Calculated properties

## cubic MgO2
revTPSS results
remark: doubtful: it includes the strain energy of another functional's geometry
formation energy: -1.76 eV per atom
expt.: formation enthalpy -148.9 kcal/mol (298 K)

## Fe2Pt2Ni3 (I4/mmm)
MACE-MPA-0 (machine-learned potential) results
formation energy: -0.06 eV per atom